Calculated properties

Q: What does optB88-vdW//rev-vdW-DF2 give for the splitting of adsorbed BHN(C(CH3)(NCH3))(CH3) into surface-bound BH and N,N'-dimethylacetamidinate fragments on the (10-11) face of ruthenium (Me-amd: N,N'-dimethylacetamidinate) (remark: the same calculation in rev-vdW-DF2 missed its lab check)?
A: The Ea from the adsorbed reactant is 1.00 eV.

Task: estimate the G0W0@ωB97X-D3(BJ)//ωB97X-D3(BJ) result for gaseous SeCl(NEtMe) (name: chloro(ethylmethylamido)selenium).
Answer: binding energy of the occupied level numbered 7 from the HOMO, degenerate sets counted once 13.2 eV, binding energy of the occupied level numbered 8 from the HOMO, degenerate sets counted once 13.5 eV, binding energy of the occupied level numbered 9 from the HOMO, degenerate sets counted once 14.1 eV, binding energy of the occupied level numbered 10 from the HOMO, degenerate sets counted once 15.1 eV, binding energy of the occupied level numbered 11 from the HOMO, degenerate sets counted once 15.7 eV and binding energy of the occupied level numbered 12 from the HOMO, degenerate sets counted once 16.2 eV

Q: What does optB88-vdW//rev-vdW-DF2 give for CH3C(C)NH2 adsorbed on the Pt(111) surface (remark: the same calculation in rev-vdW-DF2 missed its lab check)?
A: The ΔEf (vs. CH4(g), NH3(g), H2(g)) is 1.95 eV.

Q: What does harmonic transition-state theory on RPBE//rev-vdW-DF2 give for the surface reaction CH3CH(CH3)C(CH3)CH3_ads → CH3C(CH3)C(CH3)CH3_ads + H_ads on RuAl(110), Al/Ru termination?
A: The log10(k_rev/s⁻¹) at 300 °C, per site at unit coverages is 7.9.

Q: What does DFT-r2SCAN give for iron in Im-3m (in shear on (123) along [-1-11], other stresses relaxed) (remark: functionals differ widely for this metal)?
A: The τ_true at shear strain γ = 1.4% is 0.68 GPa, the τ_true at shear strain γ = 3.5% is 1.62 GPa, the τ_true at shear strain γ = 7% is 2.61 GPa, the τ_true at shear strain γ = 10.5% is 3.35 GPa, the τ_true at shear strain γ = 14% is 4.14 GPa and the τ_true at shear strain γ = 17.5% is 4.59 GPa.

Task: estimate the DFT-PBEsol result for the band of the bend of OH bonded to Al and Hf (the higher in wavenumber of 2 such; one mode per cell) at the reacting site after the step O-H* + AlMe3 → O-AlMe2* + CH4 on hydroxylated m-HfO2(-111) with 2.3 terminal and 2.3 bridging OH groups per nm² (1.3 nm² cell) (remark: such values missed their lab check in r2SCAN+rVV10; the product may have lower forms).
Answer: harmonic wavenumber 925 1/cm

Task: estimate the r2SCAN molecular dynamics result for the recoil ejection of Zn from the surface of unterminated wurtzite-phase ZnO(10-10) (kick along the outward normal to the Zn atom, which has 3 Zn-O bonds to the surface and lies 0.34 Å below the highest atom, 1.34 nm² cell at 0 K, one trajectory after a recoil of 9.847 eV).
Answer: restoring force on Zn at 110.18 fs 0.88 eV/Å and restoring force on Zn at 146.18 fs 0.54 eV/Å

Task: estimate the B3LYP-D4/C-PCM result for the first intermediate in the aqueous cleavage of the Si-O bond of SiF3-OGa(OH)2(H2O) (a cluster model of a silicate of Ga) by water (3 further explicit waters, in pure water, associative path; at this point: adduct).
Answer: distance between the central Si and the leaving O 1.623 Å

Q: What does r2SCAN+rVV10 give for the band of the O-H stretch of hydrogen-bonded OH bonded to Si (the higher in wavenumber of 2 such; one mode per cell) at the reacting site after the step O-H* + SiMe3(NEt2) → O-SiMe2(NEt2)* + CH4 on hydroxylated (101) face of α-cristobalite SiO2 with 4.9 OH nm⁻² present as single silanols (1.6 nm² cell) (remark: not checked against measurements; the product may have lower forms)?
A: The integrated IR absorption intensity per cell, polarised along the surface normal is 1.5 km/mol.

Task: estimate the r2SCAN+rVV10 result for Pb on Mo's site in 2H-MoTe2 in P63/mmc (remark: this charge state isn't settled).
Answer: Bader charge of the Pb atom in charge state +2 0.60 e

Q: What does DD-RSH-CAM give for Ta on Mg's site in MgZnSe2 in P-4m2 (an ordered alloy) (remark: spin-orbit coupling matters here, and is left out; less sure for a partly filled d or f shell; a charge may not be stable)?
A: The transition level ε(0/-) measured from the VBM is 3.73 eV and the transition level ε(0/-) measured down from the CBM is 0.02 eV.

Task: estimate the PBEsol on HSE06 geometries result for Tc replacing Al in wurtzite aluminum nitride in P63mc (charge -2, spin 2, about Cs symmetry, nucleus: Al with 4 N at 1.87 to 1.90 Å, 5.09 Å from the atom with the most spin, mean of 2 alike).
Answer: Voronoi atomic spin population ρ 0.007 electrons